DFT results

reaction Sc(Me-amd)3* → Sc(CH3NC(CH3)NCH2)(Me-amd)2* + H* on Al/Sc-terminated Al3Sc(111) precovered with 6.9 CH3 per nm², 2.03 nm² cell, Me-amd: N,N'-dimethylacetamidinate
functional: harmonic transition-state theory on RPBE//rev-vdW-DF2
remark: may be too fast, as any rise to the separated fragments isn't counted
log10 of the reactive uptake coefficient at 300 °C, excluding site blocking by the layer: -29.7

the reaction MoHCp(CO)3* → MoH(cyclo[CCHCHCHCH])(CO)3* + H* on Mo(110) precovered with 11.4 H per nm², 1.75 nm² cell
functional: harmonic transition-state theory on r2SCAN+rVV10//rev-vdW-DF2
remark: the same calculation in rev-vdW-DF2 missed its lab check on clean surfaces' barriers; the barrier may be far too high, as the path may not begin at the reactant's lowest pose; may be too fast, as any rise to the separated fragments isn't counted
log10 of the reactive uptake coefficient at 300 °C, excluding site blocking by the layer: 0.0

decomposition of SiCl4* to SiCl3* + Cl* over silicon-terminated Mo3Si(110) with preadsorbed fluorine (14.8 atoms/nm²), 1.35 nm² cell
functional: harmonic transition-state theory on r2SCAN+rVV10//rev-vdW-DF2
remark: the same calculation in rev-vdW-DF2 missed its lab check on clean surfaces' barriers; the layer has a lower arrangement that the search missed; the barrier may be too high, as the path starts above the reactants' lowest state; the surface itself rearranges; the layer rearranges into a higher form than its reference, and a lower one may exist; may include a further rebuilding of the surface; no saddle was found on the path
log10 of the reactive uptake coefficient at 300 °C, excluding site blocking by the layer: -18.4

the reaction Ir(CH2CHCHCH2)(Cp)* → Ir(CH2CHCHCH2)* + (Cp)* on Ir(111) precovered with 7.4 O per nm², 1.61 nm² cell
functional: harmonic transition-state theory on rev-vdW-DF2
remark: this method missed its lab check on clean surfaces' barriers; any barrier to entering the layer is left out; DFT didn't follow the whole path; may be too fast, as any rise to the separated fragments isn't counted
log10 of the reactive uptake coefficient at 300 °C, excluding site blocking by the layer: -6.0

the reaction CH3CH2OH* → CH3CHOH* + H* on Rh(111) precovered with 1.9 (MeCp) per nm², 1.57 nm² cell
functional: harmonic transition-state theory on RPBE//rev-vdW-DF2
remark: any barrier to entering the layer is left out
log10 of the reactive uptake coefficient at 300 °C, excluding site blocking by the layer: -11.9

SiH3Cl(ad) → SiH2Cl(ad) + H(ad) on Ni/Si-terminated NiSi(111) precovered with 6.9 × 10¹⁴ Cl atoms/cm², 1.16 nm² cell
functional: harmonic transition-state theory on RPBE//rev-vdW-DF2
remark: any barrier to entering the layer is left out
log10 of the reactive uptake coefficient at 300 °C, excluding site blocking by the layer: -15.8

CH3OH* → CH3O* + H*, Ru(10-15), 1.2 chd nm⁻² precoverage, 1.69 nm² cell, chd: 1,3-cyclohexadiene
functional: harmonic transition-state theory on r2SCAN+rVV10//rev-vdW-DF2
remark: the same calculation in rev-vdW-DF2 missed its lab check on clean surfaces' barriers; any barrier to entering the layer is left out
log10 of the reactive uptake coefficient at 300 °C, excluding site blocking by the layer: 0.0

the reaction SiHCl3* → SiHCl2* + Cl* on Co/Si-terminated CoSi(100) precovered with 8.5 Cl per nm², 1.17 nm² cell
functional: harmonic transition-state theory on rev-vdW-DF2
remark: this method missed its lab check on clean surfaces' barriers; the saddle has no imaginary mode on a rigid slab; the layer rearranges into a higher form than its reference, and a lower one may exist; any barrier to entering the layer is left out
log10 of the reactive uptake coefficient at 300 °C, excluding site blocking by the layer: -24.9

the reaction Al(CH3CH(CH2)CH3)3* → Al(CH3CH(CH2)CH3)2* + CH3CH(CH2)CH3* on Al-terminated θ-CuAl2(001) precovered with 1.6 hfac per nm², 1.83 nm² cell, hfac: hexafluoroacetylacetonate
functional: harmonic transition-state theory on optB88-vdW//rev-vdW-DF2
remark: the same calculation in rev-vdW-DF2 missed its lab check on clean surfaces' barriers; the barrier may be far too high, as the top wasn't joined to the reactant; no saddle, as the path falls straight to the products; may be too fast, as any rise to the separated fragments isn't counted
log10 of the reactive uptake coefficient at 300 °C, excluding site blocking by the layer: -3.3

SiH2I2* → SiH2I* + I* over Si-terminated tetragonal MoSi2(112) in the presence of 2.4 (CH3)3CN per nm², 1.65 nm² cell
functional: harmonic transition-state theory on optB88-vdW//rev-vdW-DF2
remark: the same calculation in rev-vdW-DF2 missed its lab check on clean surfaces' barriers; any barrier to entering the layer is left out
log10 of the reactive uptake coefficient at 300 °C, excluding site blocking by the layer: -4.2

reaction RhCl(CO)2* → RhCl(CO)* + CO* on Si-terminated MnP-type RhSi(011) (b < a < c) with 12.6 Si per nm² preadsorbed, 1.58 nm² cell
functional: harmonic transition-state theory on RPBE//rev-vdW-DF2
remark: the search may have missed a lower arrangement of the layer; only an estimate, as no saddle converged; may be too fast, as any rise to the separated fragments isn't counted
common logarithm of the reaction probability per molecule striking the surface from the gas at 300 °C: 0.0

Si2Cl6(ads) → SiCl2SiCl3(ads) + Cl(ads) on Si-terminated CoSi2(111), iPr-dad-precovered at 0.7 nm⁻², 1.49 nm² cell, iPr-dad: 1,4-diisopropyl-1,4-diazabutadiene
functional: harmonic transition-state theory on RPBE//rev-vdW-DF2
remark: may be too fast, as any rise to the separated fragments isn't counted
log10 of the reactive uptake coefficient at 300 °C, excluding site blocking by the layer: -21.9

reaction Pt(CH3)3(Cp)* → Pt(CH2)(CH3)2(Cp)* + H* on Si-terminated PtSi(011) (axes b < a < c) precovered with 17.7 Pt per nm², 1.58 nm² cell
functional: harmonic transition-state theory on RPBE//rev-vdW-DF2
remark: the barrier may be far too high, as the path may not begin at the reactant's lowest pose; may be too fast, as any rise to the separated fragments isn't counted
common logarithm of the reaction probability per molecule striking the surface from the gas at 300 °C: -10.5